DFT (r2SCAN) run on (001)-oriented CaLa₂O₄ surface (No. 62), top layer O, then O and Ca finished: surface energy = 0.59 J/m²
DFT (r2SCAN) run on (20-1)-oriented Ba₂Mn₂As₂O surface (No. 12), top layer As, then Mn finished: surface energy = 0.95 J/m²
DFT (r2SCAN) run on (100)-oriented Sr₂B₂O₅ surface (No. 14), top layer O, then Sr and O finished: surface energy = 0.64 J/m²
DFT (r2SCAN) run on (001)-oriented orthorhombic BaNb₂O₆ surface (No. 20), top layer a half-occupied layer of O, then O finished: surface energy = 1.29 J/m²
DFT (r2SCAN) run on (10-12)-oriented CaMg₂As₂ surface (No. 164), top layer a half-occupied layer of Ca, then Mg finished: surface energy = 0.80 J/m²
DFT (r2SCAN) run on Ba4YPt3O12 (C2/m), (010) surface, ending in 2 O over 2 O and Ba4YPt3O4 finished: surface energy = 1.06 J/m²
r2SCAN+rVV10 run on (100)-oriented Ba₁₉In₉N₉ surface (No. 12), top layer a half-occupied layer of Ba, then BaIn₃ finished: surface energy = 0.59 J/m²
DFT (r2SCAN) run on (131)-oriented NbWB₃ surface (No. 63), top layer B, then B and W finished: surface energy = 2.15 J/m²